Computed values

crystal, symmetry, method, E_f [eV per atom]
trigonal S4 Se6 Sn4 Ti1, P3m1, PET-OMAD-S+D3(BJ) (machine-learned potential), -0.59